DFT-PBEsol predicts that tetragonal LuPb2TaO6 (No. 123) (remark: doubtful) has a hole mass (harmonic mean over directions) of 0.805 m_e.